First-principles data

| crystal | symmetry | method | density [g/cm^3] | formation energy ΔEcp relative to the most competing phases [meV per atom] | cohesive energy Ec [eV atom⁻¹] | lab value |
|---|---|---|---|---|---|---|
| Al3Mo7N12 | P312 | r2SCAN | 6.98 | 74 | 5.70 | - |
| HgSe | #164 | r2SCAN+rVV10 | 8.11 | 124 | 1.83 | HgSe (F-43m): cohesive energy 344 kJ/mol (heats of formation); HgSe (sphalerite, F-43m): density 8.25 g/cm³ |
| La2SiO4Te | #57 | r2SCAN+rVV10 | 6.19 | -40 | 6.69 | - |
| Ba3Bi2O8 | #166 | r2SCAN | 6.59 | 99 | 4.49 | - |